Calculated properties

At the hybrid DFT (HSE06) level, O at an interstitial site near the interface between (001)-oriented bixbyite In2O3 and an amorphous Al2O3 overlayer (z = 0.4 Å into a-Al2O3 (z = 0 at interface 2), bonding neighbors: q = +2, 2 Al + 1 In, and q = -2, 4 Al) (remark: one site in one model; the glass itself may hold the carrier; the defect moves or rebonds away from this site; its depth differs with its charge; a lower state of another sort isn't counted; this method missed its lab check) shows a +2/+1 transition level above the VBM of bixbyite In2O3 of 0.48 eV, a transition level below conduction band of bixbyite In2O3 (+2/+1) of 2.12 eV, a (+2/+1) charge transition level above the a-Al2O3 VBM of 0.09 eV and an E_C − E_t (+2/+1, a-Al2O3) of 5.34 eV.